First-principles data

- m-HfO2, In–Sc complex (In(Hf)–Sc(Hf)), charge -1, spin 1/2, about C1 symmetry, nucleus: In with 7 O at 2.10 to 2.40 Å, part of the defect, 2.4 Å from the atom with the most spin: PBEsol on HSE06 geometries (remark: a lower, rearranged state exists; the isotropic part lacks core polarization) ¹¹⁵In isotropic hyperfine constant -93.0 MHz, ¹¹⁵In anisotropic HF coupling A_aniso (A∥ = A_iso + 2A_aniso) 3.42 MHz
- β-Ga2O3 (C2/m), In–O complex (In(Ga)–O(i)), charge -1, spin 1/2, on the Ga site with 6 O at a mean 2.00 Å, about C1 symmetry, nucleus: In with 7 O at 2.10 to 2.29 Å, part of the defect, 2.29 Å from the atom with the most spin: PBEsol on HSE06 geometries (remark: this charge is never the stable one; the isotropic part lacks core polarization) ¹¹⁵In isotropic hyperfine constant -115 MHz, ¹¹⁵In anisotropic HF coupling A_aniso (A∥ = A_iso + 2A_aniso) -2.69 MHz